Simulation summary

Σ75 (7-51)[11-2] symmetric tilt grain boundary in bcc W
functional: PBEsol+SOC + Landauer transport
remark: the same calculation in r2SCAN missed its lab check
RA product: 1.31 fΩ m²
mean electron reflectance: 50.3 %
Landauer conductance per unit area: 0.3830 ×10¹⁵ S/m²

the reaction BH3* → BH2* + H* on Mo(110) precovered with 2.9 (CH3)3CN per nm², 1.75 nm² cell
functional: harmonic transition-state theory on RPBE//rev-vdW-DF2
remark: the barrier may be too high, as the path starts above the reactants' lowest state; any barrier to entering the layer is left out
log10 of the reactive sticking probability at 300 °C, assuming no blocking by the layer: 0.0

gas-phase reaction [Ti(OMe)4]2 → 2 Ti(OMe)4
functional: a collision-limit estimate on ωB97M(2)//PBE0-D3(BJ)
remark: not checked against measurements
maximum possible log10 k∞ at 200 °C, k∞ in s⁻¹: 8.7
maximum possible log10 k∞ at 300 °C, k∞ in s⁻¹: 10.6
maximum possible log10 k∞ at 400 °C, k∞ in s⁻¹: 11.9

substrate-free MoS2 monolayer with sulfur vacancies on 1/16 of its top-face S sites and adsorbed XeF2, coverage 0.72 per nm², reacted: split into Xe (unbound), F (on S) and F (on Mo), 2 Xe-F bonds opened
functional: r²SCAN+rVV10
remark: not checked against measurements; other products may be lower
reactive adsorption energy E_ads vs. gas-phase adsorbate (more negative = stronger binding): -3.56 eV

gaseous Hf(OMe)4(NCMe), name: (acetonitrile)tetramethoxohafnium
functional: binary-encounter-Bethe (BEB) theory on Hartree-Fock orbitals with an ωB97M-V threshold
remark: not checked against measurements; Hartree-Fock's electronic state may differ from DFT's
total ionization cross section at an incident electron energy of 70 eV: 27.5 Å²
total ionization cross section at an incident electron energy of 100 eV: 27.5 Å²
total ionization cross section at an incident electron energy of 200 eV: 22.7 Å²
total ionization cross section at an incident electron energy of 500 eV: 13.7 Å²
total ionization cross section at an incident electron energy of 1000 eV: 8.42 Å²

4H-silicon carbide, Sn at the C position, 4H, hex. C site, net charge +1, 1 unpaired spin, 1E+20 defects/cc, excl. free-carrier scattering, orientation avg.
functional: PBEsol (partly with r²SCAN force constants) + T-matrix and Boltzmann transport
remark: the same calculation in r2SCAN missed its lab check on dopants that give free carriers; leaves out scattering by the defect's spin or reorientation; rough, as its electronic state depends on the k-points; sensitive to a small gap between the defect's levels
κ_lat at room temperature with the defects modeled as pure mass disorder: 149 W/(m K)

polar o-Hf0.5Zr0.5O2 with 6.25% of the cations replaced by La and 1.56% of the O sites left vacant as compensation, fully relaxed, single Hf15Zr15La2O63 SQS
functional: LDA
remark: not checked against measurements
VRH bulk modulus: 215 GPa
isotropic aggregate shear modulus, (G_V + G_R)/2: 103 GPa

MoSi2(10-11) surface reaction SiCl3F* → SiCl3* + F* (hexagonal crystal structure, Si-terminated slab)
functional: r²SCAN+rVV10//rev-vdW-DF2
remark: not checked against measurements
reaction energy relative to isolated adsorbed species, without coadsorbate interactions: -0.21 eV